With DFT (r2SCAN), we obtain for the bismuth niobium oxide Bi₄Nb₂₀O₁₃ (P4/mmm) an enthalpy of formation of -1.50 eV per atom.
With r2SCAN+rVV10, we obtain for Ag₂CuAsSe₂S₂ (Pmn2₁) an enthalpy of formation of -0.13 eV per atom.
With DFT (r2SCAN), we obtain for Sc2GeTe (R-3m) an enthalpy of formation of -1.18 eV per atom.
Calculations on TaGeAs (C2/m) with DFT (r2SCAN) yield an enthalpy of formation of -0.29 eV per atom.